DFT results

When uranium diantimonide (USb2) in P4/nmm, no. 129 (uniaxial strain ∥ [110]: +1%) is calculated with r2SCAN meta-GGA, the net magnetic moment is 0.00 μB/atom.
We ran HSE06 hybrid DFT on CrIr2Te4 in C2/m and found that its net magnetic moment is 0.59 μB/atom.
When In4Pt4Co4Zr3Hf in P-43m, no. 215 (parallel spins) is calculated with r2SCAN meta-GGA, the net magnetic moment is 0.48 μB/atom.
We ran MGGAC on Au3PdMn2 in Cmmm, no. 65 and found that its net magnetic moment is 0.00 μB/atom.
When Fe2SrBa3Se9 in P3m1, no. 156 (pressure: 6 GPa) is calculated with HSE06 hybrid DFT (remark: not the ground state; doubtful: the cell's symmetry or starting geometry may have kept it from a lower structure), the net magnetic moment is 0.13 μB/atom.
When Fe2Hf in Fd-3m, no. 227 (parallel spins) is calculated with HSEsol, the net magnetic moment is 1.30 μB/atom. Experiment gives Fe2Hf (MgCu2 type, Fd-3m) a saturation moment per atom of 0.973 μB.
When Al6NiCo3 in Amm2, no. 38 (lattice fixed to that of Ru3NiAl6) is calculated with DFT (PBEsol), the net magnetic moment is 0.12 μB/atom.
We ran DFT (PBEsol) on Cu3FeF7 in Cmmm, no. 65 (remark: doubtful: the cells may be in different spin or electronic states, so their differences needn't come from the stated change) and found that its net magnetic moment is 0.55 μB/atom.
We ran DFT (PBEsol) on Mn3CaSiGe3O12 in R-3, no. 148 (remark: not the ground state) and found that its net magnetic moment is 0.75 μB/atom.
We ran mBEEF on MnAgCuAl in F-43m (+2% biaxial strain in the (001) plane, other dimensions held) and found that its net magnetic moment is 1.01 μB/atom.
We ran HSE06 hybrid DFT on Re2Mo2S3Te5 in P3m1, no. 156 and found that its net magnetic moment is 0.11 μB/atom.
We ran DFT (PBEsol) on GaCuU in P6_3/mmc, no. 194 and found that its net magnetic moment is 0.84 μB/atom.
When Cr3Ge in Fm-3m, no. 225 (+1% biaxial strain in (111), no Poisson relaxation) is calculated with DFT (PBEsol), the net magnetic moment is 0.48 μB/atom.
We ran r2SCAN meta-GGA on C15 Co2Ta and found that its net magnetic moment is 1.04 μB/atom.
We ran r2SCAN meta-GGA on Cu2Co in P-3m1, no. 164 ((0001)-plane biaxial strain: +1.5%) and found that its net magnetic moment is 0.59 μB/atom.
We ran DFT (PBEsol) on ScMnAsO in P4/nmm (spins up-up-down-down) and found that its net magnetic moment is 0.00 μB/atom.